{"compound": "Ga2AlP3", "space_group": "C222", "method": "r2SCAN+rVV10", "remark": "doubtful", "electron effective mass [m0]": 0.37}
{"compound": "ordered HfSn0.5Ge0.5O4", "space_group": "I-4m2", "method": "rSCAN", "electron effective mass [m0]": 0.45}
{"compound": "CaTlTeI", "space_group": "R3m", "method": "DFT (r2SCAN)", "electron effective mass [m0]": 0.98}
{"compound": "ordered In0.875Ga0.125Se", "space_group": "Cm", "system": "sheet, 2 layers", "method": "HSE12s+SOC", "electron effective mass [m0]": 0.17}